{"compound": "InGaZnO4 in the amorphous phase", "system": "O atom (neighbours Ga at 1.89 Å (which has 4 O), In at 2.05 Å (5 O), In at 2.22 Å (5 O); 1.94 Å from the defect) at an O vacancy holding one H (charge -1; as H on metal; the missing O was bonded to 2 In and 1 Ga; nearest metals Ga at 2.1 Å, Ga at 2.3 Å, In at 2.6 Å, In at 2.8 Å and In at 3.5 Å)", "method": "r2SCAN ΔSCF", "remark": "not checked against measurements; a learned potential made the glass; it may ionize in a larger cell; metals trap two of the electrons, and in HSE06 such forms are almost never as stable as charge +1; without the cell's charged background, about 0.2 eV higher per unit of positive charge", "O 1s core-level binding energy shift relative to the O average in the defect-free film [eV]": -0.09}
{"compound": "additional N atom in a-WN", "system": "in one cell, at the most stable site, with nearby atoms W 1.99, W 1.99, W 2.07, W 2.23 Å away, without zero-point energy", "method": "DFT-r2SCAN", "remark": "not checked against measurements; a learned potential made the glass", "solution energy per atom at the most stable site relative to N2 gas [eV]": -0.56}
{"compound": "hydroxylated anatase TiO2(001), with 4.7 terminal OH per nm²", "system": "Cl atom (in Cl3Ti; bonded to Ti, and to Ti of the surface) of the adsorbed product of the step O-H* + TiCl4 → O-TiCl3* + HCl, coverage 0.78 per nm²", "method": "HSE06 ΔSCF on r2SCAN+rVV10 geometries", "remark": "its lab check passed, but had no case like this; the real surface's full reconstruction is left out; the product may have lower forms", "Cl 2p3/2 BE (vs. E_vac of the adsorbate-free surface, one-point calibration to experiment) [eV]": 204.30}
{"compound": "reaction Al(C2H5)2(Cp)* → Al(C2H5)(Cp)* + C2H5* on Al/Rh-terminated RhAl(110)", "method": "r2SCAN+rVV10//rev-vdW-DF2", "remark": "the same calculation in rev-vdW-DF2 missed its lab check", "barrier height from the adsorbed reactant to the transition state [eV]": 0.23, "ETS − E(gas-phase reactant) [eV]": -2.78}